DFT results

Calculations on tetragonal La$_5$AuS$_8$ (I$\bar{4}$) with GGA-PBEsol yield a cell volume per atom of 23 Å^3/atom. Calculations on cubic BaMg$_3$O$_4$ (Pm$\bar{3}$m) with r2SCAN+D4 yield a cell volume per atom of 13 Å^3/atom. Calculations on rhombohedral ordered Sn$_{0.25}$Ge$_{0.375}$Si$_{0.375}$ (R3m) with r²SCAN yield a cell volume per atom of 25 Å^3/atom. Calculations on orthorhombic iron tetrafluoride (FeF$_4$) (Cmmm) with r2SCAN+rVV10 (remark: not the ground state; doubtful: two programs disagree under rVV10) yield a cell volume per atom of 12 Å^3/atom. With r²SCAN, we obtain for tetragonal Ca$_2$Mg$_3$La (P4/mmm) a cell volume per atom of 31 Å^3/atom. With PET-MAD-S 1.6 (machine-learned potential), we obtain for Ag3PtCu2Al2 (Fmmm) a cell volume per atom of 15 Å^3/atom. Calculations on trigonal Li$_2$CrO$_2$ (P$\bar{3}$m1) with GGA-PBEsol (remark: not the ground state) yield a cell volume per atom of 12 Å^3/atom. Calculations on Ga2Al2N3P (Cmm2) (+1% biaxial strain in the (001) plane) with MS0 yield a cell volume per atom of 13 Å^3/atom.